Simulation summary

formula & symmetry & case & functional & remark & result \\
\hline
RhNiAgIn3 & Amm2 & -2% biaxial strain in the (001) plane & r2SCAN & doubtful & E$_{strain}$ 8.985 meV per atom \\
BrCaO$_6$Rh & P312 & (0001) plane strained biaxially by -2.4% & CHGNet 0.3.0 (machine-learned potential) & - & E$_{strain}$ 8.777 meV per atom; mean in-plane stress σ$_∥$ (positive = tensile) -4.887 GPa \\
RbErS2 & R-3m & +1% uniaxial strain along [1-100] & SevenNet-0 (machine-learned potential) & - & E$_{strain}$ 0.525 meV per atom; tension-positive uniaxial stress 0.622 GPa \\
AgCdInMgS$_4$ & Cm & shear strain of +5.4% between the [001] and [010] directions & WC & - & E$_{strain}$ 3.368 meV per atom; stress in shear 0.837 GPa \\